DFT results

PBEsol predicts that rock-salt HfN [Fm-3m, cubic] (at 4 GPa) has a DOS within ~0.2 eV of E_F of 0.295 states/eV per atom and an average v_F of 11.15 10⁵ m/s.

PBEsol gives hexagonal RuNbS₄ [P-6m2, hexagonal] a DOS within ~0.2 eV of E_F of 0.775 states/eV per atom.

rev-vdW-DF2 predicts that tetragonal InGaPI [P4mm, tetragonal] has a DOS within ~0.2 eV of E_F of 0.443 states/eV per atom and an average v_F of 6.486 10⁵ m/s.

PBE predicts that PbSrNb2O6 [P4/mmm] (+1.2% biaxial strain in the (001) plane) has a DOS within ~0.2 eV of E_F of 0.330 states/eV per atom, an energy relative to the unstrained structure of 3.862 meV/atom and an average in-plane normal stress (+ tensile, − compressive) of 3.896 GPa.

PBEsol predicts that LiPtCd2 [Fm-3m] has a DOS within ~0.2 eV of E_F of 0.316 states/eV per atom, an average v_F of 10.59 10⁵ m/s, a polycrystalline shear modulus in the Voigt-Reuss-Hill approximation of 27.73 GPa, an E_Hill of 76.21 GPa, a c11 of 110.0 GPa and a c12 of 96.50 GPa.

BLYP predicts that monoclinic TiGeSi [C2/c, monoclinic] (biaxially strained by -1.6% in the (001) plane) has a DOS within ~0.2 eV of E_F of 0.383 states/eV per atom, an energy relative to the unstrained structure of 5.592 meV/atom and an average in-plane normal stress (+ tensile, − compressive) of -3.478 GPa.

r2SCAN predicts that CaCoO3 [Pm-3m] (at 12 GPa) has a DOS within ~0.2 eV of E_F of 0.571 states/eV per atom, a spin polarisation in the vicinity of the Fermi level of -75.75 % and a highest spin moment of any atom of 1.970 Bohr magnetons.

revPBE gives B2 LaAg a DOS within ~0.2 eV of E_F of 1.072 states/eV per atom and an average v_F of 4.479 10⁵ m/s.

PBE predicts that cubic Cs₃Rb [Fm-3m, cubic] (biaxially strained by +1% in the (111) plane) has a DOS within ~0.2 eV of E_F of 1.088 states/eV per atom and an average v_F of 4.532 10⁵ m/s.

PBEsol predicts that trigonal CaAgGaSb₂ [P3m1, trigonal] (biaxially strained by +1% in the (0001) plane) has a DOS within ~0.2 eV of E_F of 0.289 states/eV per atom, an energy relative to the unstrained structure of 1.163 meV/atom and an average in-plane normal stress (+ tensile, − compressive) of 0.797 GPa.

PBEsol gives orthorhombic Cu₆AlSn [Pmm2, orthorhombic] (+3% [001] uniaxial strain) a DOS within ~0.2 eV of E_F of 0.276 states/eV per atom, an energy relative to the unstrained structure of 4.325 meV/atom and a uniaxial stress σ (positive in tension) of 3.431 GPa.

LDA gives orthorhombic Ge₃Si₂C [Imm2, orthorhombic] (+3% axial strain along [001] at fixed cross-section) a DOS within ~0.2 eV of E_F of 0.073 states/eV per atom and a uniaxial stress σ (positive in tension) of 4.977 GPa.

LAK gives orthorhombic PtNiSi₂ [Pmn2₁, orthorhombic] a DOS within ~0.2 eV of E_F of 0.247 states/eV per atom.

AM05 predicts that LuAuGe [P63mc] (remark: doubtful) has a DOS within ~0.2 eV of E_F of 0.152 states/eV per atom.

WC gives WC-type VN [P-6m2, hexagonal] (+3% [1-100] uniaxial strain) a DOS within ~0.2 eV of E_F of 0.157 states/eV per atom.

LAK gives cubic MoCu₂Al [F-43m, cubic] a DOS within ~0.2 eV of E_F of 0.318 states/eV per atom, an average v_F of 5.652 10⁵ m/s, a spin polarisation in the vicinity of the Fermi level of -11.37 % and a highest spin moment of any atom of 2.102 Bohr magnetons.

MS2 predicts that orthorhombic Cu₂Al₃ [Immm, orthorhombic] (+1.6% [100] uniaxial strain) has a DOS within ~0.2 eV of E_F of 0.346 states/eV per atom.

rev-vdW-DF2 gives trigonal GaPI [P-3m1, trigonal] (remark: doubtful) a DOS within ~0.2 eV of E_F of 0.319 states/eV per atom.

PBE+D3(BJ) predicts that In2SbBr [P-6m2] has a DOS within ~0.2 eV of E_F of 0.437 states/eV per atom.

PBEsol gives a sheet of NbO2 a DOS within ~0.2 eV of E_F of 0.750 states/eV per atom.

r2SCAN gives Cr2SeTe [P4mm] (on the lattice of Mn2SeTe) a DOS within ~0.2 eV of E_F of 0.500 states/eV per atom, an average v_F of 2.988 10⁵ m/s, a spin polarisation in the vicinity of the Fermi level of 59.36 % and a highest spin moment of any atom of 0.397 Bohr magnetons.

LAK predicts that orthorhombic Hf₃VCN₃ [Amm2, orthorhombic] (shear strain of +1.5% between the [010] and [001] directions) has a DOS within ~0.2 eV of E_F of 0.277 states/eV per atom, a spin polarisation in the vicinity of the Fermi level of 18.50 % and a highest spin moment of any atom of 1.917 Bohr magnetons.

LDA (VWN) gives trigonal PdNiAu₂Sn₄ [P-3m1, trigonal] (biaxially strained by +2.4% in the (0001) plane) a DOS within ~0.2 eV of E_F of 0.464 states/eV per atom.

r2SCAN gives tetragonal LaC₂ [I4/mmm, tetragonal] (-0.8% [001] uniaxial strain) a DOS within ~0.2 eV of E_F of 0.323 states/eV per atom, an average v_F of 7.615 10⁵ m/s, an energy relative to the unstrained structure of 1.209 meV/atom and a uniaxial stress σ (positive in tension) of -2.956 GPa.